First-principles data

4H-SiC, substitutional magnesium on the silicon site complexed with substitutional nitrogen on the carbon site, 4H polytype, charge +1, spin 1, on the hexagonal site of C and the quasi-cubic site of Si, about Cs symmetry, nucleus: Si with 4 C at 1.85 to 1.88 Å, 1.85 Å from the atom with the most spin, mean of 2 alike, the higher in isotropic coupling's size of 2 such by r2SCAN on HSE06 geometries (remark: the isotropic part lacks core polarization) => isotropic ²⁹Si hyperfine coupling a 12.6 MHz, axial ²⁹Si hyperfine coupling b (A∥ = a + 2b) 0.31 MHz